Simulation summary

Calculations on Ta2ZrC (space group Cmmm) with DFT (PBEsol) (remark: without LO-TO splitting) yield a highest optical phonon frequency at Γ of 750 cm-1.

With DFT-LDA, we obtain for Hf2TaCo9 (space group R-3m) (remark: doubtful: it includes the strain energy of another functional's geometry) a formation energy from the elements of -0.31 eV/atom.

Calculations on ordered Cd0.875Zn0.125Se0.125Te0.875 (space group R3m) (-2% biaxial strain in the (0001) plane) with DFT (PBEsol) yield a calculated direct gap Eg,dir of 0.310 eV.

Calculations on MnNaKH6 (space group F-43m) with TASK yield a total magnetic moment per atom of 0.33 μ_B/atom.